| compound | system | theory | remark | largest harmonic wavenumber of the hydrogen vibrations [cm⁻¹] | net charge on H by Bader partitioning [e] |
|---|---|---|---|---|---|
| H interstitial in amorphous Ga-Zn-O (Ga:Zn = 5:1) | charge -1, with H bonded to Ga at 1.66 Å, Ga at 1.87 Å, and 2.24 Å from the nearest O | r²SCAN | a learned potential made the glass; this method's wavenumbers just missed their lab check | 1666 | -0.48 |
| O vacancy filled by one H in amorphous In-Ga-Zn oxide, In:Ga:Zn atomic ratio 3:2:1 | charge -1, with H bonded to In at 1.86 Å, In at 1.88 Å, and 2.56 Å from the nearest O | r²SCAN | a learned potential made the glass; this method's wavenumbers just missed their lab check | 1561 | -0.47 |
| an O vacancy holding one H in amorphous InGaZnO4 of low density (5.53 g/cm³) | charge +1, with H bonded to Ga at 1.68 Å, In at 2.03 Å, and 2.43 Å from the nearest O | r²SCAN | a learned potential made the glass; this method's wavenumbers just missed their lab check | 1499 | -0.49 |
| hydrogen interstitial (H_i) in a-In-Ga-Zn-O with In:Ga:Zn = 1:2:1 | charge -1, with H bonded to Zn at 1.67 Å, Ga at 1.86 Å, and 2.47 Å from the nearest O | r²SCAN | a learned potential made the glass; this method's wavenumbers just missed their lab check | 1477 | -0.48 |